| Crystal | Space group | Theory | Remark | Heat of formation [eV/atom] |
|---|---|---|---|---|
| CHfNbSi | P3̄m1, trigonal | r2SCAN | - | -0.76 |
| Gd₃In₃Si | Imm2, orthorhombic | PET-OMat-S (machine-learned potential) | - | -0.46 |
| Si₂Tc₃Te₆ | P3̄1c, trigonal | PET-OMat-S (machine-learned potential) | - | 0.07 |
| CoMn₅ | P6̄2m, hexagonal | LDA | doubtful: it includes the strain energy of another functional's geometry | -0.07 |